Calculated properties

At the r2SCAN+SOC level, a neutral Nb vacancy (site 1 of 5) in TaNb7AsP7 [P2] (32-atom cell) shows a DOS near EF (about ±0.4 eV) of 0.385 states/eV per atom. According to mBEEF, a neutral Ar interstitial in tetragonal Mg12AuIn3 [P4/mmm, tetragonal] (periodic cell with 32 atoms) has a DOS near EF (about ±0.4 eV) of 0.381 states/eV per atom. At the HSE06 level, cubic V6MoAl [Pm-3, cubic] shows a DOS near EF (about ±0.4 eV) of 0.682 states/eV per atom. At the r2SCAN+SOC level, substitutional Mo on the Nb site in tetragonal ScNbAs [P4/nmm, tetragonal] (on 1 of 8 sublattice sites) shows a DOS near EF (about ±0.4 eV) of 0.575 states/eV per atom. According to mBEEF, a neutral Ba monovacancy in rhombohedral Ba2Mg17 [R-3m, rhombohedral] (periodic cell with 38 atoms) has a DOS near EF (about ±0.4 eV) of 0.489 states/eV per atom. According to r2SCAN, orthorhombic WPt2Ge3 [Pmc2_1, orthorhombic] has a DOS near EF (about ±0.4 eV) of 0.217 states/eV per atom. At the PBEsol level, InGa2BAs4 [R3m] shows a DOS near EF (about ±0.4 eV) of 0.050 states/eV per atom. According to r2SCAN, tetragonal HfPd5In4 [P4/mmm, tetragonal] has a DOS near EF (about ±0.4 eV) of 0.350 states/eV per atom. At the BEEF-vdW level, a neutral Al monovacancy in tetragonal Mg6GaAl [P4/mmm, tetragonal] (periodic cell with 64 atoms) shows a DOS near EF (about ±0.4 eV) of 0.388 states/eV per atom. At the r2SCAN+SOC level, substitutional Sn on the Sc site (15-fold site) in hexagonal Sc5Si3 [P6_3/mcm, hexagonal] (on 1 of 20 sublattice sites) shows a DOS near EF (about ±0.4 eV) of 0.581 states/eV per atom. According to BEEF-vdW, Sc substituting for Hf (10-fold site) in Hf3Te2 [I4/mmm] (1 in 15) has a DOS near EF (about ±0.4 eV) of 0.673 states/eV per atom. At the PBEsol level, trigonal CoNi6Ge4 [P3m1, trigonal] shows a DOS near EF (about ±0.4 eV) of 0.565 states/eV per atom. At the PBEsol level, substitutional Cu on the Ag site in tetragonal Zr2AgIn [P4/mmm, tetragonal] (on 1 of 8 sublattice sites) shows a DOS near EF (about ±0.4 eV) of 0.786 states/eV per atom. At the PBEsol level, a neutral Ge monovacancy (site 2 of 7) in tetragonal Ge13C [I-4m2, tetragonal] (periodic cell with 28 atoms) shows a DOS near EF (about ±0.4 eV) of 0.211 states/eV per atom. According to r2SCAN+SOC, substitutional Sn on the Al site in hexagonal PtZn2Al [P6_3/mmc, hexagonal] (on 1 of 8 sublattice sites) has a DOS near EF (about ±0.4 eV) of 0.206 states/eV per atom. At the HSE06 level, a neutral Au monovacancy in orthorhombic Au2Cu3Zn3 [Pmmm, orthorhombic] (periodic cell with 32 atoms) shows a DOS near EF (about ±0.4 eV) of 0.235 states/eV per atom. According to rVV10, monoclinic NbW3S8 [Pm, monoclinic] has a DOS near EF (about ±0.4 eV) of 0.290 states/eV per atom. According to optB86b-vdW, a neutral Mg-on-Pd antisite (site 3 of 5) in tetragonal MgZr3Pd12 [P4/mmm, tetragonal] (periodic cell with 32 atoms) has a DOS near EF (about ±0.4 eV) of 0.198 states/eV per atom. According to HSE06, a neutral La monovacancy (next to 7 Pt) in orthorhombic La4Pt3Au [Pmm2, orthorhombic] (periodic cell with 32 atoms) has a DOS near EF (about ±0.4 eV) of 0.628 states/eV per atom. At the r2SCAN+SOC level, a neutral Se monovacancy (next to 1 Ca, 3 Sc and 2 Y) in monoclinic CaYSc2Se4 [P2/m, monoclinic] (periodic cell with 32 atoms) shows a DOS near EF (about ±0.4 eV) of 0.519 states/eV per atom. At the PBEsol level, substitutional Na on the Ca site in monoclinic SrCa2Zn9 [C2/m, monoclinic] (on 1 of 6 sublattice sites) shows a DOS near EF (about ±0.4 eV) of 0.408 states/eV per atom. At the HSEsol level, substitutional Hf on the Zr site (14-fold site) in hexagonal Zr6TiBi2 [P-62m, hexagonal] (doped with 8.33% hafnium) shows a DOS near EF (about ±0.4 eV) of 0.526 states/eV per atom. According to OFR2, triclinic Cu7GaAl4 [P-1, triclinic] has a DOS near EF (about ±0.4 eV) of 0.226 states/eV per atom. At the rev-vdW-DF2 level, monoclinic Nb7S12 [C2/m, monoclinic] shows a DOS near EF (about ±0.4 eV) of 0.561 states/eV per atom. According to PBEsol, Ni3Si4 [C2/m] has a DOS near EF (about ±0.4 eV) of 0.321 states/eV per atom. At the HSE06 level, Mg4NiCu [P4/mcc] shows a DOS near EF (about ±0.4 eV) of 0.305 states/eV per atom. At the r2SCAN+SOC level, a neutral Zr-on-La antisite in LaZrGe [P4/nmm] (24-atom cell) shows a DOS near EF (about ±0.4 eV) of 1.039 states/eV per atom. According to TM, orthorhombic copper metastannate [Pmma, orthorhombic] has a DOS near EF (about ±0.4 eV) of 0.332 states/eV per atom, an electron spin polarization in an energy window around EF of -84.23 % and a largest atomic spin magnetic moment of 0.632 Bohr magnetons. At the BEEF-vdW level, Ga substituting for Al in Ti6Al2N [P-3m1] (1 in 6) shows a DOS near EF (about ±0.4 eV) of 1.018 states/eV per atom. At the r2SCAN+rVV10 level, a neutral Te monovacancy (site 1 of 3) in a sheet of PtPdTe3Se (periodic cell with 24 atoms) shows a DOS near EF (about ±0.4 eV) of 0.425 states/eV per atom. At the r2SCAN level, Zr4IrPt7Ag4 [Immm] (middle pair) shows a DOS near EF (about ±0.4 eV) of 0.359 states/eV per atom. At the OFR2 level, substitutional Pt on the Ti site in monoclinic ZrTiSe4 [P2/m, monoclinic] (on 1 of 4 sublattice sites) shows a DOS near EF (about ±0.4 eV) of 0.193 states/eV per atom.